{"formula": "(2×1)-reconstructed silicon (100) surface with one chlorine atom bonded to each dimer atom", "case": "one impact of a neutral 25 eV F atom, normal incidence, aimed 0.1 Å from the highest Si atom, on a line passing 0.75 Å from an Cl 1.9 Å above the top and 0.10 Å from an Si at the top, slab at 0 K, depths below the host's highest atom, negative above it", "xc": "r2SCAN molecular dynamics", "remark": "one trajectory, not a mean", "slab KE at t = 0.6 fs [eV]": 0.00, "slab KE at t = 4.5 fs [eV]": 0.00, "slab KE at t = 8.4 fs [eV]": 0.00, "slab KE at t = 12.4 fs [eV]": 0.05, "slab KE at t = 16.3 fs [eV]": 2.68, "slab KE at t = 17.1 fs [eV]": 4.20}
{"formula": "fluorinated (-111)-oriented surface of monoclinic-phase HfO2 with fluorine at 18.3 atoms per square nanometre", "case": "one impact of a neutral 25 eV He atom, 0° off-normal, 0 K slab, initial line of flight 1.14 Å from F (1.0 Å above z = 0) and 1.30 Å from Hf (0.5 Å below), depth z positive into the slab from the outermost host atom", "xc": "r2SCAN molecular dynamics", "remark": "the total energy wasn't well conserved; one trajectory, not a mean", "slab KE at t = 0.4 fs [eV]": 0.00, "slab KE at t = 2.2 fs [eV]": 0.00, "slab KE at t = 4.1 fs [eV]": 0.00, "slab KE at t = 6.1 fs [eV]": 0.07, "slab KE at t = 8.1 fs [eV]": 0.54, "slab KE at t = 10.2 fs [eV]": 0.87}